At the r2SCAN+SOC level, hexagonal SnTi3 shows an atomic volume of 18 Å³ per atom.
At the PBEsol level, ScAg2BO4 in I-4, no. 82 shows an atomic volume of 12 Å³ per atom.
According to HISS, Sn2Ga2SrBa in P4mm, no. 99 has an atomic volume of 31 Å³ per atom.
According to BEEF-vdW, SnHf2S3Se3 in P3m1, no. 156 (biaxial ε∥ = +1.5%, (0001) plane) has an atomic volume of 27 Å³ per atom.